{"formula": "triclinic ordered Sr₁.₅Ca₀.₅ZnWO₆", "sg": "P1", "xc": "DFT (LDA)", "ΔE_f [eV/atom]": -2.85}
{"formula": "monoclinic Ni₂PtPdGe₂Si₂", "sg": "Pm", "xc": "PET-OMat-S (machine-learned potential)", "ΔE_f [eV/atom]": -0.41}
{"formula": "MgCd2ZnTe3S", "sg": "P1", "xc": "DFT-PBEsol", "ΔE_f [eV/atom]": -0.56}
{"formula": "scheelite HfGeO₄", "xc": "DFT-PBEsol", "ΔE_f [eV/atom]": -2.67}